## BTe [Fmm2]
HSEsol results
computed band gap: 1.89 eV

## GaNiSc [P-62m, no. 189], -1.5% uniaxial strain along [1-100]
vdW-DF2 results
remark: doubtful
density of states within about 0.2 eV of the Fermi level: 0.735 states/eV per atom

## PbBa2S3 [P-3m1, no. 164], on the lattice of Ba2CaS3
HSE06 results
computed band gap: 2.87 eV

## Rh8AgAu [P2/m]
r²SCAN results
density: 13.01 g/cm³
mean distance to the nearest neighbour: 2.669 Å
lattice constant a: 4.718 Å
lattice constant b: 2.722 Å
lattice constant c: 11.33 Å
β of the conventional cell: 98.01 °

## AlCo2Fe [P4/mmm, no. 123]
PBEsol results
magnetic moment: 1.20 μB per atom
observed: AlCo2Fe (L2_1, Fm-3m): saturation moment per atom = 1.32 μB (4 K)

## In5GaAlP7 [R3m]
r²SCAN results
volume: 24.1 Å³ per atom

## MgScRhPt [P-42m]
LAK results
remark: doubtful: it includes the strain energy of another functional's geometry
formation energy: -1.01 eV per atom

## CoMnP [P-62m, no. 189]
SevenNet-l3i5 (machine-learned potential) results
formation energy: -0.63 eV per atom

## CS2 [Pa-3], -0.8% biaxial strain in the (001) plane
SCAN results
computed smallest direct gap: 3.748 eV

## GaCdNi4Ti2 [P4/mmm, no. 123]
HSE06 results
computed band gap: 0.00 eV

## Li2ScGaSe2Te2 [P1]
PET-OMAD-S (machine-learned potential) results
remark: without LO-TO splitting
highest zone-center phonon: 409 cm⁻¹

## AlLiNiSc [F-43m, no. 216]
MACE-MPA-0 (machine-learned potential) results
remark: without LO-TO splitting
highest zone-center phonon: 408 cm⁻¹